r2SCAN+rVV10 run on BeCu2GeTe4 [I-4] finished: formation energy = -0.19 eV per atom
r2SCANh run on Tl2Te3O7 [P-1] finished: formation energy = -1.02 eV per atom
GGA-PBEsol run on Y8C3N [R-3m] finished: formation energy = -0.56 eV per atom
HSE run on Al2InP3 [Cmc21] finished: formation energy = -0.60 eV per atom
r2SCAN+rVV10 run on KSbS2 [P21/c] finished: formation energy = -0.83 eV per atom
r²SCAN run on OsLa3 [Pnma] finished: formation energy = -0.17 eV per atom
r²SCAN run on Rh6MgAs4 [P-6m2] finished: formation energy = -0.57 eV per atom
r²SCAN run on CsCl-type CaPd [Pm-3m] finished: formation energy = -0.66 eV per atom
r2SCAN+U run on columbite Nb2CoO6 finished: formation energy = -2.66 eV per atom
r²SCAN run on Ga5As3Te3 [Pmm2] finished: formation energy = -0.41 eV per atom
r²SCAN run on SnTi3O8 [Immm] finished: formation energy = -2.92 eV per atom
r²SCAN run on CaGeO3 [Pbca] finished: formation energy = -2.52 eV per atom; vs measured: CaGeO3 (triclinic, P-1): formation enthalpy = -1285.3 kJ/mol (298 K)
r²SCAN run on Sc4GeTe4 [C2/m] finished: formation energy = -1.33 eV per atom
r²SCAN run on Mo2ScBi3O12 [C2/c] finished: formation energy = -2.10 eV per atom
r²SCAN run on SnIrZr [P-62c], non-spin-polarized finished: formation energy = -0.83 eV per atom
r²SCAN run on V2Hf2C3 [C2/m] finished: formation energy = -0.83 eV per atom